DFT results

Sb2 cluster adsorbed on Si(111) with 1 ML H (H to top Si atom ratio of 1:1), unreacted with the surface; HSE06+D3(BJ)//r²SCAN+rVV10 (remark: the same calculation in r2SCAN+rVV10 missed its lab check; rests on an intact structure that is metastable against reacting with the surface); energy of the heaped or upright form less the flat-lying form 0.07 eV
Ir_4 cluster supported on a MoTe₂ monolayer, unreacted with the surface; HSE06+D3(BJ)//r²SCAN+rVV10 (remark: the same calculation in r2SCAN+rVV10 missed its lab check; rests on an intact structure that is metastable against reacting with the surface; the program warned about an electronic state; the flat form isn't level); energy of the heaped or upright form less the flat-lying form -1.34 eV
Nb_6 on monolayer h-BN, unreacted with the surface; HSE06+D3(BJ)//r²SCAN+rVV10 (remark: the same calculation in r2SCAN+rVV10 missed its lab check); energy of the heaped or upright form less the flat-lying form -1.22 eV
In_4 cluster supported on a MoS₂ monolayer, unreacted with the surface; r²SCAN+rVV10 in VASP (remark: this method missed its lab check; a larger cell may hold a lower, longer shape); energy of the heaped or upright form less the flat-lying form 0.75 eV
4-atom rhodium cluster adsorbed on the α-cristobalite SiO₂(101) surface bearing 2.4 trimethylsiloxy and 2.4 OH groups per nm², unreacted with the surface; r²SCAN+rVV10 (remark: this method missed its lab check; may include a change of the surface itself; an atom lies within the surface; rests on an intact structure that is metastable against reacting with the surface; the flat form isn't level); energy of the heaped or upright form less the flat-lying form -0.53 eV
a 4-atom Pd cluster on TiN(111), with a full layer of NH in the places of the next N, unreacted with the surface; DFT-PBEsol (remark: the same calculation in r2SCAN+rVV10 missed its lab check; a lower flat form between the capping groups may have been missed; an idealized termination); energy of the heaped or upright form less the flat-lying form -1.19 eV
2-atom Ir nucleus on a Cu(111) substrate, unreacted with the surface; RPBE (remark: the same calculation in r2SCAN+rVV10 missed its lab check); energy of the heaped or upright form less the flat-lying form 1.71 eV
supported Ru_6 cluster on bare m-HfO₂(1̄11), unreacted with the surface; rev-vdW-DF2 (remark: the same calculation in r2SCAN+rVV10 missed its lab check); energy of the heaped or upright form less the flat-lying form -1.69 eV
cluster of 5 Rh atoms on the bare RuAl(110) surface, unreacted with the surface; DFT-PBEsol (remark: the same calculation in r2SCAN+rVV10 missed its lab check; a larger cell may hold a lower, longer shape); energy of the heaped or upright form less the flat-lying form 1.26 eV
6-atom Sn nucleus on a Ta(110) substrate, unreacted with the surface; DFT-PBEsol (remark: the same calculation in r2SCAN+rVV10 missed its lab check); energy of the heaped or upright form less the flat-lying form 1.09 eV
Pd_4 cluster supported on a WSe₂ monolayer, unreacted with the surface; r²SCAN+rVV10 (remark: this method missed its lab check); energy of the heaped or upright form less the flat-lying form -0.19 eV
graphene-supported Al_6 cluster, unreacted with the surface; DFT-PBEsol (remark: the same calculation in r2SCAN+rVV10 missed its lab check); energy of the heaped or upright form less the flat-lying form -0.87 eV
cluster of 2 Ta atoms on the bare GaN(101̄0) surface, unreacted with the surface; HSE06+D3(BJ)//r²SCAN+rVV10 (remark: the same calculation in r2SCAN+rVV10 missed its lab check; rests on an intact structure that is metastable against reacting with the surface); energy of the heaped or upright form less the flat-lying form 2.79 eV
6-atom Mo nucleus on an Ag(111) substrate, unreacted with the surface; DFT-PBEsol (remark: the same calculation in r2SCAN+rVV10 missed its lab check; rests on an intact structure that is metastable against reacting with the surface); energy of the heaped or upright form less the flat-lying form -0.06 eV
a 5-atom Ag cluster on W(110), unreacted with the surface; DFT-PBEsol (remark: the same calculation in r2SCAN+rVV10 missed its lab check); energy of the heaped or upright form less the flat-lying form 0.88 eV
Pt4 cluster adsorbed on clean alpha-Al₂O₃(0001), unreacted with the surface; rev-vdW-DF2 (remark: the same calculation in r2SCAN+rVV10 missed its lab check; the flat form isn't level); energy of the heaped or upright form less the flat-lying form 0.56 eV
4-atom Cu cluster on bare hexagonal La2O3(0001), unreacted with the surface; rev-vdW-DF2 (remark: the same calculation in r2SCAN+rVV10 missed its lab check); energy of the heaped or upright form less the flat-lying form 0.20 eV
cluster of 6 Ir atoms on the bare MgO(100) surface, unreacted with the surface; rev-vdW-DF2 (remark: the same calculation in r2SCAN+rVV10 missed its lab check); energy of the heaped or upright form less the flat-lying form -1.89 eV
cluster of 4 Au atoms on the bare AlN(101̄0) surface, unreacted with the surface; HSE06+D3(BJ)//r²SCAN+rVV10 (remark: the same calculation in r2SCAN+rVV10 missed its lab check; a larger cell may hold a lower, longer shape); energy of the heaped or upright form less the flat-lying form 0.26 eV
cluster of 5 iridium atoms on the otherwise adsorbate-free (110) face of rutile TiO₂, unreacted with the surface; r²SCAN+rVV10 (remark: this method missed its lab check; depends on the slab's thickness); energy of the heaped or upright form less the flat-lying form -1.16 eV
Ta_4/1T-HfS₂ (monolayer), unreacted with the surface; DFT-PBEsol (remark: the same calculation in r2SCAN+rVV10 missed its lab check; rests on an intact structure that is metastable against reacting with the surface; the flat form isn't level); energy of the heaped or upright form less the flat-lying form -0.29 eV
a 4-atom Ag cluster on bare β-Si3N4(0001), unreacted with the surface; HSE06+D3(BJ)//r²SCAN+rVV10 (remark: the same calculation in r2SCAN+rVV10 missed its lab check; the program warned about an electronic state; the surface is metastable, as it has a lower form); energy of the heaped or upright form less the flat-lying form 0.28 eV
6-atom Pt nucleus on a Ru(0001) substrate, unreacted with the surface; RPBE (remark: the same calculation in r2SCAN+rVV10 missed its lab check; a larger cell may hold a lower, longer shape); energy of the heaped or upright form less the flat-lying form 1.32 eV
6-atom tantalum nucleus on the clean distorted cubic TaN(100) surface, unreacted with the surface; r²SCAN+rVV10 (remark: this method missed its lab check; rests on an intact structure that is metastable against reacting with the surface; the slab's magnetism may be an artefact; a soft, vacancy-free slab, unlike the real crystal); energy of the heaped or upright form less the flat-lying form 1.39 eV